First-principles data

When CaTiO3 (perovskite, 8 f.u.) with 1 La-for-Ca and 1 Li-for-Ca substitutions (lowest-energy ordering sampled, stress-free Pm structure, pseudocubic axes labeled so that a ≤ b ≤ c) is calculated with DFT-PBEsol (remark: not checked against measurements; the perovskite cell's tilts and polarity may come from its cation order; the cell is polar, so this may be a frozen ferroelectric's response; includes local shifts around the defects), the ionic contribution to the polarization based on formal charges is 21.3 μC/cm².
When rock-salt BaO with 2 Ca for Ba in 16 formula units (one quasi-random cell, stress-free, space group Fmmm, pseudocubic axes a ≤ b ≤ c) is calculated with r2SCAN+rVV10 (remark: not checked against measurements; functionals disagree on whether it's polar; its symmetry isn't settled; includes local shifts around the defects), the ionic contribution to the polarization based on formal charges is 0.0 μC/cm².
When perovskite BaTiO3 with 2 K for Ba and 2 Ta for Ti per 8 formula units (single SQS, zero stress, space group Cm, pseudocubic a ≤ b ≤ c) is calculated with DFT-PBEsol (remark: not checked against measurements; the cell is polar, so this may be a frozen ferroelectric's response; includes local shifts around the defects), the ionic contribution to the polarization based on formal charges is 18.6 μC/cm².
When the 8-formula-unit BaTiO3 perovskite supercell with 1 Sr substituted for Ba and 1 Zr for Ti (one quasirandom cell at its zero-stress lattice parameters, R3m space group, pseudocubic axes ordered a ≤ b ≤ c) is calculated with DFT-PBEsol (remark: not checked against measurements; the cell is polar, so this may be a frozen ferroelectric's response; includes local shifts around the defects), the ionic contribution to the polarization based on formal charges is 21.6 μC/cm².